| Compound | Space group | System | Theory | Remark | Result |
|---|---|---|---|---|---|
| InAlGa₂Y₂N₆ | P1, triclinic | -0.8% biaxial strain in the (001) plane | r²SCAN | - | hole conductivity effective mass (directional harmonic mean) 1.497 mₑ |
| Na₂GeS₃ | Cmc2₁, orthorhombic | on the lattice of Ag2GeS3 | r²SCAN | - | computed Eg 2.61 eV |
| Mo6SbSe8 | R-3 | - | PW91 | doubtful: it includes the strain energy of another functional's geometry | E_form -0.45 eV per atom |
| MgZnCl4 | C2/m | -0.8% biaxial strain in the (100) plane | PBE+D3(BJ) | - | electron effective mass m* 0.47 mₑ |
| W2MoReS8 | Pmm2 | - | GGA-PBE | - | D(E) averaged from about 0.4 eV below to about 0.4 eV above EF 0.230 states/eV per atom |
| Nb₂TaHfC₄ | Cmmm, orthorhombic | - | MACE-MPA-0 (machine-learned potential) | - | E_form -0.73 eV per atom |
| MnFe2 | P-3m1 | -1.5% biaxial strain in the (10-10) plane | MEAM (force field) | - | average volume per atom 11.7 Å³ per atom |
| GaCu₃Ni₃Ta | Pmmm, orthorhombic | at 8 GPa | revTPSS | - | D(E) averaged from about 0.2 eV below to about 0.2 eV above EF 0.905 states/eV per atom |
| WNbS₂Se₂ | - | 2D sheet | PBE+rVV10L | - | work function Φ 5.59 eV |
| Sn₃CdO₄ | - | 2D sheet, +2% uniaxial strain in its plane, at right angles to a shortest lattice vector, other dimensions held | HSE06@PBE | - | computed Eg 2.66 eV |
| ZrSnSi2O8 | Pm | - | SevenNet-l3i5 (machine-learned potential) | without LO-TO splitting | highest phonon wavenumber at q = 0 (without LO–TO splitting) 1080 cm^-1 |
| W₄V₃N₇ | P3m1, trigonal | +1.6% uniaxial strain along [0001] | GGA-PBEsol | - | average volume per atom 9.5 Å³ per atom |
| GaTiO₃ | R3c, rhombohedral | - | SevenNet-l3i5 (machine-learned potential) | - | average volume per atom 10.6 Å³ per atom |
| MgNaBO₃ | C2/c, monoclinic | +0.5% uniaxial strain along [100] | CHGNet 0.3.0 (machine-learned potential) | - | strain-induced change in total energy 0.115 meV/atom; uniaxial stress σ (positive in tension) 0.775 GPa |
| SiPb | P6₃/mmc, hexagonal | - | GGA-PBEsol | doubtful: it includes the strain energy of another functional's geometry | E_form 0.53 eV per atom |
| CuPt-ordered In₀.₅Al₀.₅P | R3m, rhombohedral | -3% biaxial strain in the (0001) plane | PET-OMAD-S (machine-learned potential) | - | strain-induced change in total energy 19.81 meV/atom; average in-plane stress (σxx + σyy)/2 (tensile > 0) -4.815 GPa |